Calculated properties

## alpha-aluminum(III) oxide, C-for-Al substitution adjacent to a vacancy on the Al sublattice, charge state +2, slightly distorted from C3 to C1 symmetry
r²SCAN results
remark: the ground state's spin is unsure
⟨d(C–O)⟩ over 3 O neighbors of the defect C: 1.290 angstrom
total spin magnetic moment: 4 μ_B